crystal  case  functional  remark  result
HCOOH(ads) → COOH(ads) + H(ads) on Ru(10$\bar{1}$5) with 1.2 nm⁻² of preadsorbed 2,3-dimethylbutadiene  1.69 nm² cell, dmbd: 2,3-dimethylbutadiene  r²SCAN+rVV10//rev-vdW-DF2  the same calculation in rev-vdW-DF2 missed its lab check on clean surfaces' barriers; an adsorbed state may be short-lived  forward activation barrier from the adsorbed reactant 0.57 eV
step HCOOH* → HCOO* + H* on hfac-precovered Rh(211) (1.7 hfac/nm²)  1.78 nm² cell, hfac: hexafluoroacetylacetonate  r²SCAN+rVV10//rev-vdW-DF2  the same calculation in rev-vdW-DF2 missed its lab check on clean surfaces' barriers; the layer has a lower arrangement that the search missed; the search may have missed a lower arrangement of the layer; the slab's lower magnetic state isn't used  forward activation barrier from the adsorbed reactant 0.53 eV; reverse activation barrier from the separately adsorbed products 1.28 eV
reaction of 1,3-cyclohexadiene (chd*) to cyclo[CH$_2$CHCHCHCHCH]* + H* on CH$_2$CHCHCH$_2$-covered Mo(110) with 1.8 CH$_2$CHCHCH$_2$ per nm²  1.12 nm² cell, chd: 1,3-cyclohexadiene  r²SCAN+rVV10//rev-vdW-DF2  the same calculation in rev-vdW-DF2 missed its lab check on clean surfaces' barriers; the layer has a lower arrangement that the search missed  forward activation barrier from the adsorbed reactant 0.21 eV; difference in gas-referenced transition-state energy between the covered and clean surfaces (covered − clean) 0.28 eV
H$_2$O$_2$* → 2 OH* on Ir(111) with 1.9 EtCp/nm² preadsorbed  slab cell with a surface area of 1.61 nm²  rev-vdW-DF2  this method missed its lab check on clean surfaces' barriers  forward activation barrier from the adsorbed reactant 0.02 eV; reverse activation barrier from the separately adsorbed products 2.45 eV